Within r²SCAN, SrTiN2 [P4/nmm, tetragonal] is found to have an energy of formation of -1.59 eV per atom.
Ra2CrF6 [I4/mmm, tetragonal] was studied in r2SCAN+U, where its energy of formation equals -3.63 eV per atom.
Within r²SCAN, Rb2PtAs2 [Pnma, orthorhombic] is found to have an energy of formation of -0.61 eV per atom.
Bi2Cd2Se5 [P-3m1, trigonal] was studied in r2SCAN+rVV10, where its energy of formation equals -0.50 eV per atom.